A Mg_i center in cubic dysprosia (Δμi = 0 for all elements, relative to the elemental phases) was studied in rev-vdW-DF2 with HSE06 band edges (remark: a lower state may be missing; the guest's 4f shell is frozen; not checked against measurements), where its formation energy with the Fermi level at midgap equals -0.03 eV and its equilibrium charge state for a mid-gap Fermi level equals 2 e.